Calculated properties

non-crystalline InGaZnO4 carrying 6.9 OH per nm² of surface, Cl atom (bonded to Si) of intact adsorbed SiH2Cl2, 0.86 nm⁻² coverage
functional: PBEsol ΔSCF on r2SCAN+rVV10 geometries
remark: not checked against measurements; one small patch, and a learned potential made the glass; the surface is metastable, as it has a lower form; at best metastable, as a reacted form is lower
Cl 2p3/2 XPS chemical shift referenced to the Cl atom bonded to Si in the free SiH2Cl2 molecule: -2.09 eV

dried non-crystalline SiO2 with strained, surface-exposed Si and free OH at an areal density of 1.4 nm⁻², Cl atom (in Cl5Ta; bonded to Ta, and to Si of the surface) of reacted TaCl5 (inserted into a surface Si-O bond), 0.69 nm⁻² coverage
functional: HSE06 ΔSCF on r2SCAN+rVV10 geometries
remark: not checked against measurements; one small patch, and a learned potential made the glass; the surface is metastable, as it has a lower form; other products may be lower
shift in chlorine 2p3/2 binding energy from the average for nonequivalent chlorine atoms bonded to tantalum in TaCl5 vapor: 0.18 eV

clean NiSi(010) (Pnma setting, b the shortest axis), Cl atom (bonded to Sn) of intact adsorbed SnCl4, 0.89 nm⁻² coverage
functional: PBEsol ΔSCF on r2SCAN+rVV10 geometries
remark: not checked against measurements; the thin slab distorts; the surface is metastable, as it has a lower form; partly dissociated, with a bond stretched by over 18%; at best metastable, as a reacted form is lower; a charge-transfer final state, so the main line may lie higher
chemical shift of the chlorine 2p3/2 binding energy relative to chlorine bonded to tin in SnCl4 vapour, corrected by adding the work function of the adsorbate-free surface: -3.17 eV

hydroxylated (-111) face of monoclinic-phase HfO2 bearing 2.3 terminal and 2.3 bridging OH groups per square nanometer, Cl atom (bonded to Hf of the surface; accepting an H bond from O) of reacted ZrCl4 (split into Cl3Zr (on Hf and O) and Cl (on Hf)), 0.76 nm⁻² coverage
functional: r2SCAN ΔSCF on r2SCAN+rVV10 geometries
remark: not checked against measurements; other products may be lower
Cl 2p3/2 XPS chemical shift referenced to the Cl atom bonded to Zr in the free ZrCl4 molecule: -3.41 eV
initial-state part of BE(Cl 2p3/2) − BE(2p3/2 of Zr-bonded Cl in ZrCl4 gas): -2.24 eV
final-state contribution to the Cl 2p3/2 core-level shift relative to Cl bonded to Zr in gas-phase ZrCl4: -1.17 eV